Calculated properties

A (100)-oriented surface of barite-type BaO4Se (4.6 Å film) was studied in DFT (PBE), where its ionization energy equals 6.97 eV.